First-principles data

Ca5Sb2Te2 [C2/m] by r2SCAN meta-GGA -> density 3.50 g/cm^3, formation energy ΔE$_{cp}$ relative to the most competing phases 154 meV atom⁻¹, cohesive energy 3.62 eV per atom
MgHgSn2As4 [I-4] by r²SCAN+rVV10 -> density 5.71 g/cm^3, formation energy ΔE$_{cp}$ relative to the most competing phases 13 meV atom⁻¹, cohesive energy 2.93 eV per atom
Mg$_7$La$_2$ [P$\bar{3}$m1, #164] by r²SCAN+rVV10 -> density 3.18 g/cm^3, formation energy ΔE$_{cp}$ relative to the most competing phases 36 meV atom⁻¹, cohesive energy 2.45 eV per atom, N(E$_F$) 0.34 per eV per atom
ZrYO$_3$ [C2, #5] by r2SCAN meta-GGA -> density 5.48 g/cm^3, formation energy ΔE$_{cp}$ relative to the most competing phases 87 meV atom⁻¹, cohesive energy 7.24 eV per atom
Ni$_8$Si$_2$As [C2/m, #12] by r²SCAN+rVV10 -> density 8.25 g/cm^3, formation energy ΔE$_{cp}$ relative to the most competing phases 53 meV atom⁻¹, cohesive energy 5.07 eV per atom, N(E$_F$) 0.58 per eV per atom
MgCdZn2Te4 [I-42m] by r2SCAN meta-GGA -> density 5.13 g/cm^3, formation energy ΔE$_{cp}$ relative to the most competing phases 16 meV atom⁻¹, cohesive energy 2.53 eV per atom
ZrCr$_2$O$_8$ [P$\bar{3}$m1, #164] by r2SCAN meta-GGA -> density 3.23 g/cm^3, formation energy ΔE$_{cp}$ relative to the most competing phases -28 meV atom⁻¹, cohesive energy 5.49 eV per atom
Pd$_8$Si$_2$P [C2/m, #12] by r2SCAN meta-GGA -> density 9.87 g/cm^3, formation energy ΔE$_{cp}$ relative to the most competing phases 16 meV atom⁻¹, cohesive energy 4.71 eV per atom, N(E$_F$) 0.30 per eV per atom
NiSc$_4$Te [Pnma, #62] by r2SCAN meta-GGA -> density 4.81 g/cm^3, formation energy ΔE$_{cp}$ relative to the most competing phases 13 meV atom⁻¹, cohesive energy 4.47 eV per atom, N(E$_F$) 0.89 per eV per atom
bismuth orthosilicate [I$\bar{4}$3d, #220] by r2SCAN meta-GGA -> density 6.74 g/cm^3, formation energy ΔE$_{cp}$ relative to the most competing phases -24 meV atom⁻¹, cohesive energy 5.19 eV per atom; vs measured: density = 6.76 g/cm³ (eulytine, X-ray density from cell)
NbZrSe$_4$ [P2/m, #10] by rev-vdW-DF2 -> density 5.98 g/cm^3, formation energy ΔE$_{cp}$ relative to the most competing phases 44 meV atom⁻¹, N(E$_F$) 0.43 per eV per atom
Er3CuGe3 [C2/m] by r2SCAN meta-GGA -> density 9.24 g/cm^3, formation energy ΔE$_{cp}$ relative to the most competing phases 29 meV atom⁻¹, N(E$_F$) 0.32 per eV per atom